Computed values

DFT (PBEsol) run on Ta (Im-3m), randomly placed interstitial C atoms, 3.0 per 100 lattice sites finished: typical distance from C to the nearest C = 5.04 Å, typical distance from C to the nearest Ta = 2.05 Å, typical distance from Ta to the nearest Ta = 2.80 Å
DFT (PBEsol) run on RhAl (Pm-3m), randomly placed interstitial C atoms, 2.8 per 100 lattice sites (remark: a cell changed shape, which a film might not allow) finished: typical distance from C to the nearest C = 4.22 Å, typical distance from C to the nearest Al = 1.88 Å, typical distance from C to the nearest Rh = 2.09 Å, typical distance from Al to the nearest Al = 2.93 Å, typical distance from Al to the nearest Rh = 2.55 Å, typical distance from Rh to the nearest Rh = 2.93 Å